Calculated properties

formula  space group  method  result
triclinic MnHfV<sub>2</sub>O<sub>6</sub>  P1  r2SCAN+U  electron effective mass at 24° from the normal to the bc plane 4.2 mₑ; m<sub>e</sub>* at 11° from [10−1] 9.9 mₑ; m<sub>e</sub>* at 19° from [01−1] 14 mₑ
monoclinic NaZn<sub>2</sub>GaCl<sub>6</sub>  C2/c  r2SCAN+rVV10  electron effective mass at 15° from the normal to the bc plane 0.62 mₑ; electron effective mass along b 4.1 mₑ; electron effective mass at 15° from the c axis 6.5 mₑ
monoclinic C<sub>4</sub>H<sub>8</sub>ClNO<sub>2</sub>S  P2<sub>1</sub>/c  r2SCAN+rVV10  electron effective mass along b 4.7 mₑ; electron m* (∥ c) 6.4 mₑ
SrAgW2O8  P-1  r2SCAN meta-GGA  m<sub>e</sub>* at 4° from b 1.4 mₑ; electron effective mass at 19° from the normal to the bc plane 11 mₑ; electron mass 12° off the ab-plane normal 32 mₑ